elementary step CH3OH* → CH3* + OH* on Rh(211) at an Cl precoverage of 5.6 nm⁻², 1.07 nm² cell by optB88-vdW//rev-vdW-DF2 (remark: the same calculation in rev-vdW-DF2 missed its lab check on clean surfaces' barriers) → Ea from the adsorbed reactant 1.96 eV, reverse barrier height, Eb,rev, from products at infinite separation on the surface 1.72 eV, energy of the activated complex relative to the reactant in the gas phase 1.12 eV, ΔETS relative to the clean surface (gas-phase reference for both) 0.64 eV